Calculated properties

Q: What does r²SCAN+rVV10 give for the reaction SiH4(g) + H* → SiH3* + H2(g) (exchange with a surface group; the molecule's Si atom gives one of its own H atoms to the leaving group, and takes the surface's) at a surface Si atom on H-terminated Si(001)-(2×1) under +1.5% in-plane strain (2.44 nm² cell) (remark: not checked against measurements)?
A: The E<sub>a</sub> (relative to the adsorbed state) is 2.41 eV, the transition state energy with respect to the isolated reactants is 2.21 eV, the reverse activation energy from the adsorbed products is 2.39 eV and the ΔE‡_overall, largest rise from any state to a subsequent one, desorption step included is 2.41 eV.

Task: estimate the ωB97M-V//r²SCAN+rVV10 with a CCSD(T) cluster correction result for the etch step (*O)3Si(OH) + HCl(g) → (*O)2SiCl(OH) + *OH (HCl breaking the Si-O back bond) on hydroxylated α-cristobalite SiO<sub>2</sub>(101) with 4.9 single silanols per nm² (1.63 nm² cell) (remark: r2SCAN+rVV10 missed its lab check on barriers).
Answer: activation energy E<sub>a</sub>, referenced to the adsorbed state 1.40 eV, TS energy relative to separated reactants 1.08 eV, energy barrier for the back reaction 0.13 eV and overall energy barrier (largest energy rise from any state to any later state) 1.40 eV

Q: What does rev-vdW-DF2//r²SCAN+rVV10 give for the reaction BH3(g) → BH2* + H* (dissociative adsorption; BH2 goes to the Ge atom and H to the Si atom) at neighbouring atoms of two dimers in one row (bare Si and bare Ge) on clean silicon (001) surface with a 2×1 reconstruction (2.36 nm² cell) (remark: r2SCAN+rVV10 missed its lab check on barriers; a higher saddle may lie on the way; the saddle covers only a later part of the step)?
A: The E<sub>a</sub> (relative to the adsorbed state) is 1.09 eV, the transition state energy with respect to the isolated reactants is -0.86 eV and the activation energy for the back reaction is 0.32 eV.

Q: What does rev-vdW-DF2//r²SCAN+rVV10 give for the etch step Cl2(g) → Cl (on 1 Hf and 1 O) + Cl (on 1 Hf) (Cl2 breaking its Cl-Cl bond) on bare monoclinic HfO2(-111) (1.31 nm² cell) (remark: not checked against measurements; a higher saddle may lie on the way; the saddle covers only a later part of the step)?
A: The activation energy E<sub>a</sub>, referenced to the adsorbed state is 0.32 eV and the TS energy relative to separated reactants is -0.34 eV.

Q: What does r²SCAN+rVV10 give for the reaction O-H* + Ru(PhEt)(Et-chd) → O-Ru(PhEt)(Et-chd·H)* (Ru(PhEt)(Et-chd) = (1-ethyl-1,4-cyclohexadiene)(ethylbenzene)ruthenium) on β-Si<sub>3</sub>N<sub>4</sub>(0001) with 6.0 OH/nm² and 6.0 NH/nm² (1.50 nm² cell) (remark: this method missed its lab check on barriers; a lower path may exist; the slab has a lower form)?
A: The activation energy E<sub>a</sub> referenced to the adsorbed state is 1.02 eV and the TS energy relative to separated reactants is 0.11 eV.